CsSbSe2 (R3m) | DSH | calculated min. direct gap: 1.724 eV
Hf2PtS6 (P-3m1) | rVV10 | C13: 15.21 GPa | C33: 41.14 GPa | C44: 12.74 GPa | Poisson's ratio (Voigt–Reuss–Hill average): 0.235
Ta5Mo2 (I4/mmm) | EAM (force field) | C44: 92.15 GPa | Poisson's ratio (Voigt–Reuss–Hill average): 0.334 | polycrystalline longitudinal sound velocity: 4.513 km s⁻¹ | v_t (polycrystal): 2.251 km s⁻¹ | Debye temperature from elastic constants: 291.0 K
Fe2CoMn2Ni (P4mm), lattice fixed to that of Fe2CoPt2Ni | DFT (LDA) | electronic density of states near the Fermi level (within about 0.2 eV): 1.846 states/eV per atom | spin polarization near the Fermi level: -36.02 % | largest local spin magnetic moment μ_spin: 3.074 Bohr magnetons